First-principles data

Within r²SCAN, the O7 Pt2 Sc2 (10-1) surface (C2/c, No. 15) is found to have a surface energy of 1.32 J/m2.
the Al3 La1 Te6 (101) surface (I422, No. 97) was studied in r²SCAN, where its surface energy equals 0.31 J/m2.
the olivine-type Ca2GeS4 (010) surface was studied in r²SCAN, where its surface energy equals 0.65 J/m2.
the L11 PtCu (02-21) surface was studied in r²SCAN, where its surface energy equals 1.95 J/m2.
the Mg4 Pt7 Sm23 (0001) surface (P63mc, No. 186) was studied in r²SCAN, where its surface energy equals 0.98 J/m2.
the Ba1 Ge1 Li2 Te4 (310) surface (I-42m, No. 121) was studied in r2SCAN+rVV10, where its surface energy equals 0.49 J/m2.
Within r²SCAN, the Co1 Tc3 (0001) surface (P63/mmc, No. 194) (NSP calculation) is found to have a surface energy of 2.75 J/m2.
Within r²SCAN, the Ge1 Si1 Zr6 (150) surface (P-4, No. 81) is found to have a surface energy of 1.90 J/m2.